Simulation summary

At the GGA-PBEsol level, NbP2 (I4/mmm) shows a volumetric mass density of 6.135 g/cm³, a nearest-neighbor distance averaged over all atoms of 2.649 Å, a lattice parameter along the a axis of 3.238 Å, a cell length c of 7.995 Å and a mean distance d_avg of the 10 nearest atoms from the P site of 2.652 Å. Experimentally, NbP2 (C2/m) has a density of 5.392 g/cm³ (X-ray).
According to PET-MAD-S 1.6 (machine-learned potential), the lithium indium tantalum phosphide LiInTaP₃ (Ama2, orthorhombic) (remark: doubtful: it relaxed to a cell whose proportions differ from the given one's by over 8%) has a minimum optical phonon frequency ω_min at the Γ point (imaginary modes negative) of 43.34 1/cm.
According to AM05, IrCu₃ intermetallic (Cmmm, orthorhombic) (under 8 GPa) has a calculated Eg of 0.0 eV.
At the SevenNet-0 (machine-learned potential) level, MoPtNi intermetallic (Imm2, orthorhombic) (uniaxially strained by +1% along [001]) shows an E_strain of 0.448 meV/atom and a uniaxial stress (tension positive) of 1.053 GPa.
According to PET-MAD-S 1.6 (machine-learned potential), ordered Hf₀.₄Ti₀.₆N (R-3m, rhombohedral) (under biaxial strain of +1% in the (0001) plane) has a V/N of 11 A^3/atom.
According to LAK, the niobium chromium molybdenum phosphide NbCr₂MoP₄ (Pm, monoclinic) (under 6 GPa) has a DOS near EF (about ±0.2 eV) of 0.508 states/eV per atom, an electron spin polarization in an energy window around EF of 11.79 % and a largest atomic spin magnetic moment of 2.955 μ_B.
At the r²SCAN level, cinnabar-type CdTe (P3221) shows a calculated Eg of 0.6 eV. When CdTe (zinc blende, F-43m) is measured, the band gap is 1.5 eV.
At the GGA-PBEsol level, the strontium titanium oxide Sr₄Ti₃O₁₀ (I4/mmm, tetragonal) (uniaxially strained by -1.6% along [100]) shows a hole effective mass (harmonic mean over directions) of 1.436 m₀, an E_strain of 2.934 meV/atom and a uniaxial stress (tension positive) of -4.581 GPa.